Within PBEsol, a neutral In vacancy in Ti2InN [P63/mmc] is found to have a change of the net moment by a vacancy of 0.00 μB.

Within r2SCAN+rVV10, aluminum(III) oxide [Cc] is found to have a bulk modulus of 81 GPa. When Al2O3 (trigonal, R-3c) is measured, the bulk modulus is 253 GPa.

Within HSE06, CoFe8Ga7Te8O48 [P312] is found to have a density of 6.13 g/cm³ and an energy above competing phases of 68 meV/atom.

Within HSE06, Mo1 O4 Sc1 [P1̄] (nonmagnetic calculation) is found to have a calculated band gap of 2.02 eV.